compound  space group  method  magnetic moment [μB/atom]
VMoSe4  No. 11  PBE+D3(BJ)  0.10